Computed values

Crystal; Space group; Case; Theory; Remark; Result
Ir; Fm-3m, #225; unsupported 3.11-nm-thick nanosheet with (111) faces, made, d = 14 ML, current parallel to [1-21], T = 300 K; PBEsol on rescaled r²SCAN geometries; not checked against measurements; "ballistic conductance per width 67.7 G₀/nm; ballistic conductance per cross-sectional area 1.69 ×10¹⁵ S/m²; ratio to the bulk's ballistic conductance per area 0.837; ratio to the bulk's conductivity (at the same constant relaxation time) 0.730"
Rh; Fm-3m, #225; unsupported 1.32-nm-thick nanosheet with (111) faces, made, d = 6 ML, current parallel to [1-21], T = 300 K; PBEsol on rescaled r²SCAN geometries; "not checked against measurements; functionals differ widely on its moments"; "ballistic conductance per width 31.9 G₀/nm; ballistic conductance per cross-sectional area 1.89 ×10¹⁵ S/m²; ratio to the bulk's ballistic conductance per area 0.813; ratio to the bulk's conductivity (at the same constant relaxation time) 0.642"
AlNi; Pm-3m, #221; unsupported 1.29-nm-thick nanosheet with (100) faces, made, 9 atomic layers, Al-terminated on both sides, ordered N adlayer of 6.1 atoms/nm² on the top surface, T = 300 K, transport along [010]; DFT-r2SCAN; not checked against measurements; "ballistic conductance per width (Fermi level shifted by -0.2 eV) 13.6 G₀/nm; ballistic conductance per width (Fermi level shifted by -0.1 eV) 13.3 G₀/nm; ballistic conductance per width (Fermi level shifted by +0.1 eV) 13.8 G₀/nm; ballistic conductance per width (Fermi level shifted by +0.2 eV) 13.8 G₀/nm"
Ta; Im-3m; free-standing 1.17 nm thick (110) film, 5 atomic layers, 300 K, current along [001]; DFT-r2SCAN; not checked against measurements; "ballistic conductance per width 23.3 G₀/nm; ballistic conductance per cross-sectional area 1.54 ×10¹⁵ S/m²; ratio to the bulk's ballistic conductance per area 0.877; ratio to the bulk's conductivity (at the same constant relaxation time) 0.793"
CoSi₂; Fm-3m, #225; unsupported 0.61-nm-thick nanosheet with (111) faces, made, atomic layers: 6, termination: Si on Co (both surfaces), as-cut outer layer spacing: 0.77 Å, adsorbate: Cl (ordered, top surface), coverage: 8.2 atoms/nm², temperature: 300 K, current direction: [10-1]; DFT-r2SCAN; not checked against measurements; "ballistic conductance per width 4.04 G₀/nm; ballistic conductance per cross-sectional area 0.510 ×10¹⁵ S/m²; ratio to the bulk's ballistic conductance per area 0.639; ratio to the bulk's conductivity (at the same constant relaxation time) 0.617; ratio to the clean film's ballistic conductance (along the same crystal direction) 0.480"
MoP; P-6m2, #187; unsupported 0.65-nm-thick nanosheet with (11-20) faces, made, d = 4 ML, current parallel to [0001], T = 300 K; DFT-r2SCAN; not checked against measurements; "ballistic conductance per width (Fermi level shifted by -0.2 eV) 7.14 G₀/nm; ballistic conductance per width (Fermi level shifted by -0.1 eV) 5.61 G₀/nm; ballistic conductance per width (Fermi level shifted by +0.1 eV) 4.95 G₀/nm; ballistic conductance per width (Fermi level shifted by +0.2 eV) 5.40 G₀/nm"
MoSi₂; I4/mmm, #139; unsupported 1.13-nm-thick nanosheet with (110) faces, made, slab of 5 atomic layers, ordered H adlayer (5.6 atoms/nm²) on the top surface, 300 K, transport along [1-1-1]; RPBE on rescaled r²SCAN geometries; not checked against measurements; "ballistic conductance per width (Fermi level shifted by -0.2 eV) 7.00 G₀/nm; ballistic conductance per width (Fermi level shifted by -0.1 eV) 5.39 G₀/nm; ballistic conductance per width (Fermi level shifted by +0.1 eV) 4.99 G₀/nm; ballistic conductance per width (Fermi level shifted by +0.2 eV) 5.30 G₀/nm"
Cu; Fm-3m, #225; unsupported 0.62-nm-thick nanosheet with (111) faces, made, slab of 3 atomic layers, ordered H adlayer (9 atoms/nm²) on the top surface, 300 K, transport along [10-1]; PBEsol on rescaled r²SCAN geometries; not checked against measurements; "ballistic conductance per width 5.15 G₀/nm; ballistic conductance per cross-sectional area 0.647 ×10¹⁵ S/m²; ratio to the bulk's ballistic conductance per area 0.547; ratio to the bulk's conductivity (at the same constant relaxation time) 0.408; ratio to the clean film's ballistic conductance (along the same crystal direction) 0.491"
Ru; P63/mmc; free-standing 0.7 nm thick (10-10) film, 6 atomic layers, both faces Ru-terminated and cut 0.78 Å above the next layer, with 8.7 O atoms/nm² adsorbed in an ordered layer on the top face, 300 K, current along [0001]; DFT-r2SCAN; "not checked against measurements; magnetic here, unlike the bulk, perhaps spuriously; functionals differ widely on its moments"; "ballistic conductance per width 6.01 G₀/nm; ballistic conductance per cross-sectional area 0.662 ×10¹⁵ S/m²; ratio to the bulk's ballistic conductance per area 0.394; ratio to the bulk's conductivity (at the same constant relaxation time) 0.137; share of the ballistic conductance in the majority spin channel 59 %; ratio to the clean film's ballistic conductance (along the same crystal direction) 0.584"
RhAl; Pm-3m; free-standing 0.42 nm thick (110) film, 2 atomic layers, 300 K, current along [1-10]; DFT-r2SCAN; not checked against measurements; "ballistic conductance per width (Fermi level shifted by -0.2 eV) 5.10 G₀/nm; ballistic conductance per width (Fermi level shifted by -0.1 eV) 5.45 G₀/nm; ballistic conductance per width (Fermi level shifted by +0.1 eV) 5.96 G₀/nm; ballistic conductance per width (Fermi level shifted by +0.2 eV) 6.61 G₀/nm"
Co; Fm-3m; free-standing 2.2 nm thick (111) film, 11 atomic layers, 300 K, current along [1-21]; r²SCAN on rescaled PBEsol geometries; not checked against measurements; "ballistic conductance per width (Fermi level shifted by -0.2 eV) 31.0 G₀/nm; ballistic conductance per width (Fermi level shifted by -0.1 eV) 31.0 G₀/nm; ballistic conductance per width (Fermi level shifted by +0.1 eV) 31.2 G₀/nm; ballistic conductance per width (Fermi level shifted by +0.2 eV) 31.9 G₀/nm"
Mo; Im-3m, #229; unsupported 0.16-nm-thick nanosheet with (100) faces, made, 1-atomic-layer slab, [011] transport direction, 300 K; RPBE on rescaled r²SCAN geometries; "not checked against measurements; the relaxation wasn't fully converged"; "ballistic conductance per width (Fermi level shifted by -0.2 eV) 4.82 G₀/nm; ballistic conductance per width (Fermi level shifted by -0.1 eV) 4.22 G₀/nm; ballistic conductance per width (Fermi level shifted by +0.1 eV) 3.64 G₀/nm; ballistic conductance per width (Fermi level shifted by +0.2 eV) 4.16 G₀/nm"
ScAl₃; Pm-3m, #221; unsupported 3.03-nm-thick nanosheet with (110) faces, made, conduction along [1-10] at 300 K, 21 layers of atoms, each face ending in aluminum; DFT-r2SCAN; not checked against measurements; "ballistic conductance per width (Fermi level shifted by -0.2 eV) 17.2 G₀/nm; ballistic conductance per width (Fermi level shifted by -0.1 eV) 17.9 G₀/nm; ballistic conductance per width (Fermi level shifted by +0.1 eV) 17.7 G₀/nm; ballistic conductance per width (Fermi level shifted by +0.2 eV) 15.7 G₀/nm"